Computed values

When Ni<sub>2</sub>Pd<sub>2</sub>Cu in Cmcm is calculated with DFT (PBEsol), the energy of mixing from Pd4Cu and Ni4Cu in the I4/mmm structure is 38.18 meV/atom, the Poisson's ratio (Hill average) is 0.349, the longitudinal speed of sound in a polycrystal is 5.236 km/s, the transverse speed of sound in a polycrystal is 2.523 km/s and the elastic Debye temperature is 365.2 K.